5-layer stack of WSe2 in AbA BcB CaC AbA BaB stacking, sites lettered from the bottom, anions in capitals by DFT-LDA (remark: not checked against measurements; the LDA lacks long-range dispersion) => binding energy per pair of adjacent layers 12.70 meV/Å^2
underdense amorphous InGaZnO₄ of density 5.53 g/cm³, O atom (bonded to 1 In and 2 Ga; 2.99 Å from the defect) at an O vacancy (charge 0; the missing O was bonded to 1 In and 2 Ga; nearest metals Ga at 1.6 Å, In at 1.7 Å, Ga at 2.5 Å, Zn at 3.0 Å and Ga at 3.5 Å) by r2SCAN meta-GGA (remark: not checked against measurements; a learned potential made the glass; with the core hole its sign may differ) => initial-state chemical shift of the O 1s binding energy from its mean in the defect-free film 0.07 eV, defect-induced initial-state shift in the O 1s binding energy of the same atom 0.00 eV
O interstitial in 5:1:6 (In:Ga:Zn) amorphous In-Ga-Zn oxide, charge -1, with O bonded to Zn at 2.14 Å, In at 2.16 Å, In at 2.17 Å by r2SCAN meta-GGA (remark: a learned potential made the glass) => atoms-in-molecules (AIM) charge on that oxygen atom -0.96 e
cubic carbon [#227], Mg_C center, charge 0, spin 1, about C3v symmetry, nucleus: Mg with 12 C at 1.83 to 2.56 Å, part of the defect, 1.86 Å from the atom with the most spin by HSE06 hybrid DFT (remark: the isotropic part lacks core polarization) => ²⁵Mg isotropic hyperfine coupling constant 12.5 MHz, axial component b of the ²⁵Mg hyperfine tensor (A_∥ = A_iso + 2b) 3.83 MHz
amorphous carbon hydrogenated to 36 at.% H (model composition C₉₆H₅₄), reaction C=C + HF → C(F)-CH of one molecule with one C=C bond, at one 1.35 Å bond picked as typical, with the attacked C bonded to 3 C, and the double bond's other C to 1 H and 2 C at angles of 120° and 124° to the bond, in the product by r²SCAN+rVV10 (remark: the glass is a bond-switching model) => distance from the attacked C to the double bond's other C 1.52 Å, C···F separation of the attacked centre and the guest molecule's F 1.45 Å, distance between the F of the molecule and the transferred H 2.46 Å, distance from the double bond's other C to the transferred H 1.09 Å
gaseous (benzene)(1,3-cyclohexadiene)ruthenium (Ru(C6H6)(chd)), C atom (bonded to H, 2 C and Ru; C-C 1.41 to 1.42 Å, C-Ru 2.24 Å; one of 6 alike), isolated molecule by r²SCAN+rVV10 => d_C-H 1.08 Å
polar orthorhombic (Pca21) HfO2 with Mg on 9.38% of the cation sites and compensating vacancies on 4.69% of the O sites, stress-free, one quasi-random Hf29Mg3O61 cell by DFT-LDA => mean static relative permittivity at constant strain 24.9, static dielectric constant for E ∥ a (long axis), clamped cell 20.3, clamped static relative permittivity along b 23.9, ε_cc(0) at fixed strain, c being the polar axis 30.5
Mo(N(CH3)2)4 adsorbed on Mo(110) precovered with 9.1 NH per nm², 1.75 nm² cell by rev-vdW-DF2 (remark: the layer rearranges into a higher form than its reference, and a lower one may exist) => net Bader charge of the adsorbate -0.61 e, adsorption-induced work function shift Δφ -0.27 eV, highest harmonic vibrational frequency of the adsorbate 3094 cm^-1
Cu substituting for Al at the Σ3 (111)[11̄0] symmetric tilt grain boundary in RuAl with the CsCl structure, one solute atom per 0.62 nm² by DFT (PBEsol) (remark: not checked against measurements; the fracture surfaces are metastable) => Δ(2γ_int) per solute atom in the Rice-Wang model, solute at its most stable site on either fracture surface (negative = embrittling) -0.17 eV
tetragonal Ti₂Ni₂In [#136], r2SCAN structure by PBEsol + Boltzmann transport with a constant relaxation time (remark: the same calculation in r2SCAN missed its lab check on Hall coefficients for a constant mean free path; so anisotropic that a polycrystal's value can lie far from the mean) => low-field Hall coefficient R_0 for H ∥ a at T = 295 K 3.91 ×10⁻¹⁰ m³/C, low-field ordinary Hall coeff. (295 K, B ∥ c, n-type negative) 7.24 ×10⁻¹⁰ m³/C, direction-averaged ordinary low-field Hall coefficient R_H at 295 K (negative for electrons) 5.02 ×10⁻¹⁰ m³/C
reaction TaH2(Cp)* → TaH(Cp)* + H* on Si-terminated TaSi2(10-12) by harmonic transition-state theory on optB88-vdW//rev-vdW-DF2 (remark: the same calculation in rev-vdW-DF2 missed its lab check on barriers; the surface itself rearranges) => log10 of the forward rate constant in s⁻¹ at 200 °C 10.5, log10 of the forward rate constant in s⁻¹ at 300 °C 11.0, log10 of the forward rate constant in s⁻¹ at 400 °C 11.3
Ge substituting for Ga, with H added, near the a-HfO₂/a-InGa₃Zn₂O₈ interface, 3.3 Å into the amorphous InGa3Zn2O8 from interface 1 by r2SCAN meta-GGA (remark: one site in one model; shallow levels aren't counted; includes a wider rearrangement of the stack) => equilibrium charge state over the entire bandgap of amorphous InGa₃Zn₂O₈ 2 e
the reactant complex of the gas-phase oxidative addition WCp2 + SiH2Cl2 → WH(SiHCl2)Cp2, triplet by ωB97X-D3(BJ) => ΔS with respect to the free reactants at 298 K and 1 bar -141.7 J/(mol K), Hirshfeld partial charge summed over the first reactant's atoms -0.02 e, total spin population on the atoms of the first reactant 1.98
AlN(10-10), with one NH2 on each top Al and one H on each top N, band of the wag of NH2 bonded to Al (one mode per cell) at the reacting site after the step N-H* + Hf(NMe2)4 → N-Hf(NMe2)3* + HNMe2, 0.9 nm² cell by rev-vdW-DF2 (remark: not checked against measurements; the product may have lower forms; less sure, as it couples to atoms that were held) => infrared band strength per cell for out-of-plane polarisation 1.0 km/mol
polar orthorhombic ZrO₂ (space group 29) with a cation-site C fraction of 3.12%, stress-free, one quasi-random Zr31CO64 cell, uniform polarization reversal with oxygen crossing the cation planes, through Pbcm by r²SCAN+rVV10 (remark: not checked against measurements) => polarization switching barrier 188.8 meV per formula unit, E_reversed − E_initial (dopants fixed in place) 0.0 meV per formula unit, spontaneous polarization P_s (half the switched charge along c) 68.9 μC/cm²
amorphous Al₂O₃ surface with an OH density of 7.2 nm⁻², MoCl5 adsorbed on a full inhibitor layer of pivalic acid (bound by tBuCOOH + OH* → C5H9O2* + H2O; 3.6 per nm²), 1.11 nm² cell, gas at 10 Pa by transition-state theory on HSE06-D3(BJ)//r²SCAN+rVV10 (remark: not checked against measurements; one patch of a glass that a learned potential made; the slab has a lower form; with estimated vibrations) => log10 θ_mol,eq (fractional, non-reactive) at 400 °C -9.7
4H-silicon carbide [#186], Cu_Si center, 4H polytype, charge +1, spin 1, on the hexagonal site of Si, about C1 symmetry, nucleus: Si with 4 C at 1.86 to 1.89 Å, 1.86 Å from the atom with the most spin by DD-PBE0 on HSE06 geometries (remark: rough, as it's sensitive to the k-mesh; the isotropic part lacks core polarization) => isotropic ²⁹Si hyperfine parameter A_iso 7.79 MHz, anisotropic ²⁹Si hyperfine constant b (A∥ = a + 2b) -0.63 MHz
gas-phase dissociative ionization e⁻ + ScHEt2 → ScEt2 + H⁺ + 2 e⁻ by PBE0-D3(BJ)//ωB97X-D3(BJ) (remark: not checked against measurements) => reaction threshold energy from thermochemistry at 0 K 16.72 eV
wurtzite GaN [P63mc], Mn on Ga's site, neutral, 4 unpaired electrons, 1e20 defects/cm³, averaged over directions by PBEsol (partly with r²SCAN force constants) + T-matrix and Boltzmann transport (remark: the same calculation in r2SCAN missed its lab check; leaves out scattering by the defect's spin or reorientation; from a small supercell, whose images affect the defect strongly; sensitive to a small gap between the defect's levels) => loss of lattice thermal conductivity (LTC) at 300 K 41 %, thermal resistivity increment ΔW (300 K) 3.1 m K/kW
amorphous SiO2 with 4.1 OH per nm², reaction O-H* + MoO2Br2 → O-MoOBr2(OH)*, 1.45 nm² cell, gas at 10 Pa by transition-state theory on optB88-vdW//r²SCAN+rVV10 (remark: r2SCAN+rVV10 missed its lab check on sticking probabilities; one patch of a glass that a learned potential made; the slab has a lower form; with estimated vibrations) => decadic logarithm of the rate coefficient in s⁻¹ for reaction out of the adsorbed state at 250 °C 6.3
amorphous multicomponent oxide with In, Ga and Zn cations in a mole ratio of 1:1:2, O atom (bonded to 2 Ga and 1 Zn; to 1 In and 2 Ga without the defect; 2.55 Å from the defect) at interstitial H (charge +1; as a hydroxyl; nearest metals In at 2.5 Å, In at 2.6 Å, Zn at 2.7 Å, In at 2.8 Å and Zn at 2.8 Å) by HSE06 on r²SCAN geometries (remark: such values missed their lab check; a learned potential made the glass) => ¹⁷O C_Q -4.36 MHz
amorphous multicomponent oxide with In, Ga and Zn cations in a mole ratio of 1:2:1, In atom (bonded to 5 O; 3.70 Å from the defect) at an O vacancy holding one H (charge +1; as H on metal; the missing O was bonded to 1 In, 2 Ga and 1 Zn; nearest metals Ga at 1.8 Å, Ga at 2.1 Å, In at 2.2 Å, Zn at 2.4 Å and Zn at 3.6 Å) by r2SCAN meta-GGA (remark: not checked against measurements; a learned potential made the glass; without the cell's charged background, about 0.2 eV higher per unit of positive charge; with the core hole its sign may differ) => initial-state chemical shift of the In 1s binding energy from its mean in the defect-free film 0.04 eV, defect-induced initial-state shift in the In 1s binding energy of the same atom 0.00 eV
reaction [Ru(H₂O)₆]³⁺ + C₇H₅O₂⁻ ⇌ [Ru(C₇H₅O₂)(H₂O)₅]²⁺ + H₂O in aqueous solution, ligand, in any protonation state: benzoate by r²SCAN-D4/SMD//B3LYP-D4 with 12 explicit outer waters (remark: the same calculation in ωB97M-V/SMD missed its lab check; the method's mean absolute error on like measurements is 1.9 log units) => log10 K_assoc at T = 25 °C 7.2
zinc selenide, Wᵢ center by r2SCAN meta-GGA => Bader charge of the W atom in charge state +3 1.15 e, Bader charge of the W atom in charge state +2 0.91 e, Bader charge of the W atom in charge state +1 0.69 e, Bader charge of the W atom in charge state 0 0.46 e